First-principles data

## an O vacancy with added H near the interface of amorphous HfO2 on amorphous SiO2, 1.2 Å into the amorphous HfO2 from interface 1
r2SCAN results
remark: one site in one model; a metastable level in HSE06; the glass itself may hold the carrier; includes a wider rearrangement of the stack; its rebonding leaves an atom further out short of a bond; its depth differs with its charge; the same calculation in HSE06 missed its lab check
0/-1 CTL referenced to the VBM of amorphous HfO2: 3.72 eV